{"formula": "CoS6V2", "sg": "C2/m", "xc": "r2SCAN+D3(BJ)", "remark": "without LO-TO splitting", "maximum zone-center phonon frequency (no LO-TO splitting) [cm^-1]": 433}
{"formula": "Ag2Cl6MgSn", "sg": "R3", "xc": "PBE0", "remark": "without LO-TO splitting", "maximum zone-center phonon frequency (no LO-TO splitting) [cm^-1]": 245}
{"formula": "Co2NiPt", "sg": "I4/mmm", "case": "(100) plane strained biaxially by -1%", "xc": "DFT-PBEsol", "remark": "without LO-TO splitting", "maximum zone-center phonon frequency (no LO-TO splitting) [cm^-1]": 262}
{"formula": "HfK2O6Te", "sg": "Fm-3m", "case": "-1.2% axial strain in the [001] direction", "xc": "r2SCAN+D3(BJ)", "remark": "without LO-TO splitting", "maximum zone-center phonon frequency (no LO-TO splitting) [cm^-1]": 876}
{"formula": "HgPtS2", "sg": "P3m1", "xc": "MACE-MPA-0 (machine-learned potential)", "remark": "doubtful: it relaxed to a cell whose proportions differ from the given one's by over 8%; without LO-TO splitting", "maximum zone-center phonon frequency (no LO-TO splitting) [cm^-1]": 327}
{"formula": "orthorhombic ruthenium diboride", "case": "(100) plane strained biaxially by +1%", "xc": "HISS", "remark": "without LO-TO splitting", "maximum zone-center phonon frequency (no LO-TO splitting) [cm^-1]": 868}
{"formula": "As4CdMgPb2", "sg": "I-4", "xc": "SevenNet-l3i5 (machine-learned potential)", "remark": "without LO-TO splitting", "maximum zone-center phonon frequency (no LO-TO splitting) [cm^-1]": 233}
{"formula": "B2Ga2InSb5", "sg": "R3m", "xc": "DFT-PBEsol", "remark": "without LO-TO splitting", "maximum zone-center phonon frequency (no LO-TO splitting) [cm^-1]": 537}
{"formula": "Ni3Zn", "sg": "P4/mmm", "xc": "DFT-r2SCAN", "remark": "without LO-TO splitting", "maximum zone-center phonon frequency (no LO-TO splitting) [cm^-1]": 282}
{"formula": "AgCl4Cu3", "sg": "I-42m", "xc": "DFT-PBEsol", "remark": "without LO-TO splitting", "maximum zone-center phonon frequency (no LO-TO splitting) [cm^-1]": 252}
{"formula": "CaCsP", "sg": "P4/nmm", "case": "pressurized to 4 GPa", "xc": "DFT-r2SCAN", "remark": "without LO-TO splitting", "maximum zone-center phonon frequency (no LO-TO splitting) [cm^-1]": 285}
{"formula": "ordered Ta0.5Nb0.5P", "sg": "Pmm2", "case": "(010) biaxial strain, ε_∥ = +1.5%, ε_⊥ = 0", "xc": "PET-OMat-S (machine-learned potential)", "remark": "without LO-TO splitting", "maximum zone-center phonon frequency (no LO-TO splitting) [cm^-1]": 374}
{"formula": "Sc3Bi2", "sg": "R-3m", "xc": "PET-OMat-S (machine-learned potential)", "remark": "without LO-TO splitting", "maximum zone-center phonon frequency (no LO-TO splitting) [cm^-1]": 246}
{"formula": "Hf2MnRh", "sg": "P4/mmm", "case": "+1.6% axial strain in the [110] direction", "xc": "SevenNet-l3i5 (machine-learned potential)", "remark": "without LO-TO splitting", "maximum zone-center phonon frequency (no LO-TO splitting) [cm^-1]": 192}
{"formula": "RbKNaAs", "sg": "F-43m", "xc": "MACE-MPA-0 (machine-learned potential)", "remark": "without LO-TO splitting", "maximum zone-center phonon frequency (no LO-TO splitting) [cm^-1]": 143}
{"formula": "BaN2Ti", "sg": "I-42d", "xc": "SevenNet-0+D3(BJ) (machine-learned potential)", "remark": "without LO-TO splitting", "maximum zone-center phonon frequency (no LO-TO splitting) [cm^-1]": 815}